Computed values

With PBEsol on HSE06 geometries, we obtain for substitutional Y on the La site complexed with substitutional Y on the La site in hexagonal La$_{2}$O$_{3}$ (P$\bar{3}$m1) (charge -1, spin 1/2, about C1 symmetry, nucleus: La with 7 O at 2.36 to 2.89 Å, 3.73 Å from the atom with the most spin) (remark: the defect's images may have set the spin's place; the isotropic part lacks core polarization) an A$_{iso}$(¹³⁹La) of -6.06 MHz and an axial component T of the ¹³⁹La A-tensor (A∥ = a$_{iso}$ + 2T) of 3.42 MHz.
With HSE06 ΔSCF on r2SCAN+rVV10 geometries, we obtain for a Hf atom (bonded to 4 Cl, and to 3 O of the surface) of intact adsorbed HfCl4 on hydroxylated monoclinic HfO2(001), with 7.6 bridging OH per nm² (coverage 0.95 per nm²) (remark: not checked against measurements; partly dissociated, with a bond stretched by over 18%; less sure for a transition metal in a compound) a XPS chemical shift of Hf 4f7/2 vs. Hf bonded to 4 Cl in HfCl$_{4}$(g) of -2.28 eV.
Calculations on substitutional Sc on the Ga site complexed with a N-site vacancy in wurtzite GaN (P6$_{3}$mc) (charge +2, spin 1/2, about Cs symmetry, nucleus: Ga with 4 N at 1.92 to 2.00 Å, 6.04 Å from the atom with the most spin, mean of 2 alike) with HSE06 (remark: rough, as it's sensitive to the k-mesh; the isotropic part lacks core polarization) yield a ⁶⁹Ga isotropic hyperfine coupling of 13.2 MHz and a Ga-69 dipolar hyperfine constant A$_{dip}$ (A∥ = A$_{iso}$ + 2A_dip) of 1.41 MHz.
Calculations on Mn_Si at the coincidence-site-lattice interface between Si-terminated CoSi$_{2}$(111) and N-terminated wurtzite AlN(000$\bar{1}$) (one impurity atom per 1.10 nm², near-coincidence match of 9:13 surface cells, in-plane rotation 13.9°, misfit accommodated by straining AlN 0.7% and 0.7%) with PBEsol (remark: the same calculation in r2SCAN missed its lab check; an idealized interface, with no sites tried inside the AlN; the conductor would break within itself first; includes a transfer of charge that parted faces wouldn't have) yield a Rice-Wang strengthening energy per solute atom (positive = strengthening, negative = embrittling), solute remaining on the AlN surface of -0.91 eV.
With r2SCAN on r2SCAN+rVV10 geometries, we obtain for a C atom (in C8H24N4Ta; bonded to 3 H and N; one of 8 alike) of the adsorbed product of the step Ta(NMe2)5 → Ta(NMe2)4* + NMe2* on clean (111) surface of copper (surface coverage 1.14 nm⁻²) (remark: the product may have lower forms) a ground-state QTAIM charge of C of 0.33 e and a difference between the highest and lowest initial-state C 1s shifts of like atoms of 0.35 eV.
Calculations on a zero-bias junction of w-AlN(0001) with O-terminated RuO$_{2}$(101) on both sides (8 cation planes thick, rutile RuO2 strained to fit the film, single domain, polarized from bottom to top, with one N vacancy in the outermost layer at the top interface, one per 50 Å², neutral cell) with RPBE on r2SCAN+rVV10 geometries (remark: not checked against measurements; an electrode reconstructed) yield a ΔE$_{vac}$ (ref. N$_{2}$, 0 K, uncorrected) of 3.27 eV.
With PBEsol at r2SCAN's lattice, we obtain for B on Mg's site next to B on Mg's site in MgO (Fm-3m) (charge +2, Ci symmetry) an average B–O distance over 3 neighbors for the second of the defect's two B atoms of 1.410 Å and an average distance between one of the two defect B atoms and 3 neighboring O atoms of 1.410 Å.
With r2SCAN+rVV10, we obtain for a single Mg adatom at an A step (with a square microfacet) of Re(0001) an E$_{step}$ − E$_{terrace}$ (adatom at the lower step edge) of -0.618 eV.
Calculations on an individual Sn adatom at the Zn(0001) B-step with triangular microfacets with PBEsol (remark: the same calculation in r2SCAN+rVV10 missed its lab check on metal adatoms) yield a step-foot adsorption energy, E$_{ads}$ = E(slab+atom) − E(slab) − E(atom) of -3.623 eV.
Calculations on an O atom (bonded to 1 Ga and 2 Zn; 3.02 Å from the defect) at interstitial H (charge -1; as a hydroxyl; nearest metals Zn at 2.6 Å, Zn at 2.7 Å, Zn at 2.9 Å, Ga at 3.0 Å and In at 3.2 Å) in amorphous phase of In-Ga-Zn-O with 1:3:6 cation stoichiometry with HSE06 on r2SCAN geometries (remark: such values missed their lab check; a learned potential made the glass; it may ionize in a larger cell; metals trap two of the electrons, and in HSE06 such forms are almost never as stable as charge +1) yield a ¹⁷O NMR quadrupolar coupling parameter C_Q of 5.12 MHz.
With RPBE on rescaled rev-vdW-DF2 geometries, we obtain for Sb in place of one Co atom 3.8 Å below the Co/Si-terminated CoSi2(110) surface (remark: the same calculation in rev-vdW-DF2 missed its lab check on pure metals) a Sb_Co defect formation energy with chemical potentials from gas-phase SbH$_{3}$ minus 3/2 H$_{2}$ for Sb and the ferromagnetic elemental solid for Co of 2.73 eV.
With r²SCAN, we obtain for $\mathrm{V_{Al}}$-mediated $\mathrm{Be_{Al}}$ diffusion in θ-Al$_{2}$O$_{3}$ (path: the lowest for long-range travel along one line, charge -4) (remark: the pair may not be bound; a rival form or path lies close; not checked against measurements) an activation energy for migration under hydrostatic strain, volume change -1.5% of 2.266 eV, an activation energy for migration under hydrostatic strain, volume change +1.5% of 2.071 eV, a migration barrier E$_{m}$ (ε$_{biaxial}$ = +2%, (001) plane) of 1.603 eV, a diffusion barrier under uniaxial [100] loading, strain -1% of 2.111 eV and a diffusion barrier under uniaxial [100] loading, strain +1% of 2.209 eV.